Simulation summary

| compound | system | method | remark | result |
|---|---|---|---|---|
| amorphous Ga-Zn mixed oxide with a molar Ga-to-Zn ratio of 5:1 | pristine, quenched model 7 | HSE06 ΔSCF on r2SCAN geometries | such values missed their lab check; a learned potential made the glass | shift in the mean binding-energy separation (O 1s minus Ga 2p) with respect to crystalline β-Ga2O3 -0.01 eV; shift in the average binding-energy separation (O 1s minus Zn 2p) with respect to crystalline ZnO 0.01 eV |
| amorphous In-Ga mixed oxide with a molar In-to-Ga ratio of 1:1 | in the absence of defects | HSE06 ΔSCF on r2SCAN geometries | such values missed their lab check; a learned potential made the glass | ΔΔE_B(O 1s − Ga 2p), site mean, relative to crystalline β-Ga2O3, averaged over 8 quenched samples -0.30 eV; minimum over 8 quenched samples of the shift in mean BE(O 1s) − BE(Ga 2p) from crystalline β-Ga2O3 -0.45 eV; ΔΔE_B(O 1s − Ga 2p), atom-averaged, relative to crystalline β-Ga2O3, highest of 8 quenched samples -0.16 eV; 1σ scatter of the shift in mean BE(O 1s) − mean BE(Ga 2p) over 8 quenched structures 0.09 eV; Δ(mean ΔBE O 1s − In 3d) vs crystalline In2O3, mean of 8 quenched samples 0.08 eV; change in the average core-level binding-energy difference O 1s minus In 3d from crystalline In2O3, minimum among 8 quenched samples 0.00 eV |